Computed values

CH3OH* dissociation to CH2OH* and H* on the Ir(111) surface with 1.9 preadsorbed EtCp ligands per nm², surface cell area 1.61 nm²
functional: harmonic transition-state theory on RPBE//rev-vdW-DF2
remark: any barrier to entering the layer is left out
log10(sr) at 300 °C, with sr the reactive sticking coefficient without blocking by the layer: -11.8

splitting of surface-bound N2H4 into 2 surface-bound NH2 fragments on the (0001) face of ruthenium already carrying 2.9 CH2CHCH2 per square nanometer, surface cell area 1.02 nm²
functional: harmonic transition-state theory on rev-vdW-DF2
remark: this method missed its lab check on clean surfaces' barriers; any barrier to entering the layer is left out
log10(sr) at 300 °C, with sr the reactive sticking coefficient without blocking by the layer: 0.0

the reaction Mo(C6H6)2* → Mo(C6H6)* + C6H6* on Mo(110) precovered with 4.6 NH per nm², 1.75 nm² cell
functional: harmonic transition-state theory on optB88-vdW//rev-vdW-DF2
remark: the same calculation in rev-vdW-DF2 missed its lab check on clean surfaces' barriers; any barrier to entering the layer is left out; the saddle is mainly another motion than the bond's breaking; may be too fast, as any rise to the separated fragments isn't counted
log10(sr) at 300 °C, with sr the reactive sticking coefficient without blocking by the layer: -1.0

the reaction Rh(hfac)(CO)2* → Rh(CF3C(O)CC(CF3)O)(CO)2* + H* on Rh(111) precovered with 5.7 CO per nm², 1.57 nm² cell, hfac: hexafluoroacetylacetonate
functional: harmonic transition-state theory on RPBE//rev-vdW-DF2
remark: the barrier may be too high, as the path starts above the reactants' lowest state; may be too fast, as any rise to the separated fragments isn't counted
log10(sr) at 300 °C, with sr the reactive sticking coefficient without blocking by the layer: -28.5